Simulation summary

formula	case	method	remark	result
amorphous HfO2 film surface with an areal OH density of 6.7/nm²	reaction [C2H2N3]* + Hf(NMe2)4 → NMe2* + [C2H2N3]Hf(NMe2)3* (Hf(NMe2)4 = tetrakis(dimethylamido)hafnium) at a full inhibitor layer of 1,2,4-triazole (bound by triazole + OH* → C2H2N3* + H2O; 4.2 per nm²), lateral cell area 1.19 nm², under 10 Pa of gas	transition-state theory on r2SCAN+rVV10	not checked against measurements; an unconfirmed saddle; one patch of a glass that a learned potential made; with estimated vibrations	log10 of the forward prefactor in s⁻¹ at 250 °C, with the adsorbed state as the initial state 13.1; log10 of the rate constant from the adsorbed state in s⁻¹ at 250 °C 1.2
amorphous Al2O3 film surface with an areal OH density of 7.2/nm²	reaction [C5H7O2]* + Ru(EtCp)2 → EtCp* + [C5H7O2]Ru(EtCp)* (Ru(EtCp)2 = bis(ethylcyclopentadienyl)ruthenium) at a full inhibitor layer of acetylacetone (enol) (bound by Hacac + OH* → C5H7O2* + H2O; 3.6 per nm²), less one molecule per cell,, lateral cell area 1.11 nm², under 10 Pa of gas	transition-state theory on r2SCAN+rVV10	not checked against measurements; from a constrained structure, not a true saddle; one patch of a glass that a learned potential made; the slab has a lower form; with estimated vibrations	log10 of the forward prefactor in s⁻¹ at 250 °C, with the adsorbed state as the initial state 11.9; log10 of the rate constant from the adsorbed state in s⁻¹ at 250 °C -46.5
pristine Ru(0001)	reaction [C2H5O]* + Hf(NMe2)4 → NMe2* + [C2H5O]Hf(NMe2)3 (Hf(NMe2)4 = tetrakis(dimethylamido)hafnium) at a full inhibitor layer of ethanol (bound by EtOH → C2H5O* + ½ H2; 5.7 per nm²), less one molecule per cell,, lateral cell area 1.57 nm², under 10 Pa of gas	transition-state theory on r2SCAN+rVV10	not checked against measurements; from a constrained structure, not a true saddle; the top may be a constrained point on the way into the layer; with estimated vibrations	log10 of the forward prefactor in s⁻¹ at 250 °C, with the adsorbed state as the initial state 8.6; log10 of the rate constant from the adsorbed state in s⁻¹ at 250 °C -2.3
amorphous SiO2 film surface with an areal OH density of 4.1/nm²	reaction [C2H3O2]* + MoO2Cl2 → Cl* + [C2H3O2]MoO2Cl at a full inhibitor layer of acetic acid (bound by AcOH + OH* → C2H3O2* + H2O; 3.4 per nm²), lateral cell area 1.45 nm², under 10 Pa of gas	transition-state theory on r2SCAN+rVV10	not checked against measurements; a higher saddle may lie on the way; an unconfirmed saddle; one patch of a glass that a learned potential made; the slab has a lower form; with estimated vibrations	log10 of the forward prefactor in s⁻¹ at 400 °C, with the adsorbed state as the initial state 13.2; log10 of the rate constant from the adsorbed state in s⁻¹ at 400 °C 1.4
pristine W(110)	reaction MoCp2H2 → C10H11Mo* + H* (by C-H scission; MoCp2H2 = bis(cyclopentadienyl)dihydridomolybdenum) at a full inhibitor layer of acetic acid (bound by AcOH → C2H3O2* + ½ H2; 7.4 per nm²), lateral cell area 1.48 nm², under 10 Pa of gas	transition-state theory on r2SCAN+rVV10	not checked against measurements; from a constrained structure, not a true saddle; with estimated vibrations	log10 of the forward prefactor in s⁻¹ at 250 °C, with the adsorbed state as the initial state 12.2; log10 of the rate constant from the adsorbed state in s⁻¹ at 250 °C -64.6
clean (100)-oriented TiN surface	reaction MoOCl4 → MoOCl3* + Cl* at a full inhibitor layer of butanethiol (bound by BuSH → C4H9S* + ½ H2; 5.6 per nm²), lateral cell area 1.78 nm², under 10 Pa of gas	transition-state theory on r2SCAN+rVV10	not checked against measurements; from a constrained structure, not a true saddle; its electronic state is in doubt; the adsorbed precursor is ionized, so this holds only at about one per cell; the inhibitors move aside, over an unknown barrier; the reference layer relaxed to a lower form; with estimated vibrations	log10 of the forward prefactor in s⁻¹ at 400 °C, with the adsorbed state as the initial state 10.9; log10 of the rate constant from the adsorbed state in s⁻¹ at 400 °C -6.7
amorphous Si3N4 with 4.3 NH2 and 4.3 NH per nm², carrying the product of Mo(cht)(CO)3 → Mo(cht)(CO)2* + CO	reaction Mo(cht)(CO)2* + H2 → Mo(cht)(CO)(H2)* + CO, 1.16 nm² cell, gas at 10 Pa	transition-state theory on r2SCAN+rVV10	not checked against measurements; its edge-sharing tetrahedra may be unusually reactive; one patch of a glass that a learned potential made; the slab has a lower form; with estimated vibrations	log10 of the forward prefactor in s⁻¹ at 250 °C, with the adsorbed state as the initial state 11.6; log10 of the rate constant from the adsorbed state in s⁻¹ at 250 °C -7.6
pristine Mo(110)	reaction [C4H7O]* + Mo(NtBu)2(NMe2)2 → NMe2* + [C4H7O]Mo(NtBu)2(NMe2)* (Mo(NtBu)2(NMe2)2 = bis(tert-butylimido)bis(dimethylamido)molybdenum) at a full inhibitor layer of butanal (bound by butanal → C4H7O* + ½ H2; 5.9 per nm²), lateral cell area 1.54 nm², under 10 Pa of gas	transition-state theory on r2SCAN+rVV10	not checked against measurements; a structure isn't fully relaxed; from a constrained structure, not a true saddle; with estimated vibrations	log10 of the forward prefactor in s⁻¹ at 250 °C, with the adsorbed state as the initial state 9.5; log10 of the rate constant from the adsorbed state in s⁻¹ at 250 °C -48.9